crystal, space group, system, theory, result
HfSn2Pt2S10, P3m1, "Ga substituting for Sn (site 1 of 2), 1 in 6", r2SCAN+rVV10, lattice constant a 3.606 Å; unit-cell parameter c 27.27 Å; ⟨d⟩ from the doped site to its 6 NNs 2.471 Å; relative variation of the volume per atom -2.939 %
Se₁₈S₈I, C2, intermediate pair, r2SCAN+D3(BJ), lattice constant a 20.33 Å; length of lattice vector b 14.09 Å; unit-cell parameter c 12.36 Å; minimum I–I separation 4.882 Å
Sc-Nb-Rh compound ScNb₂Rh₉, P4/mmm, "Pt_Rh (site 4 of 4), x_Pt = 11.1%", DFT (r2SCAN), lattice constant a 3.879 Å; unit-cell parameter c 11.70 Å; ⟨d⟩ from the doped site to its 12 NNs 2.762 Å; relative variation of the volume per atom 0.674 %
ordered In₀.₅Ga₀.₅Se₀.₅Te₀.₅, -, "Mg_In in a sheet, 1 in every 9 substituted", DFT (r2SCAN), lattice constant a 4.008 Å; separation of the outermost nuclei along the surface normal 5.371 Å; ⟨d⟩ from the doped site to its 4 NNs 2.722 Å; ΔA_atom/A_atom -2.197 %
LaAl3Si, I4mm, -, DFT (r2SCAN), lattice constant a 4.257 Å; unit-cell parameter c 11.10 Å
Hf₂ZrSe₂Te₄, P3m1, "Sb_Se (next to 3 Zr), 1 in every 8 substituted", r2SCAN+D3(BJ), lattice constant a 3.906 Å; unit-cell parameter c 19.75 Å; ⟨d⟩ from the doped site to its 3 NNs 2.869 Å; relative variation of the volume per atom -0.176 %
TiRhAs, P-62m, -, DFT (r2SCAN), lattice constant a 6.467 Å; unit-cell parameter c 3.730 Å; ρ 8.322 g/cc; mean nearest-neighbor separation 2.513 Å; min. internuclear distance 2.429 Å
Sr2InAs2, Cc, -, DFT (r2SCAN), lattice constant a 4.331 Å; length of lattice vector b 16.67 Å; unit-cell parameter c 8.552 Å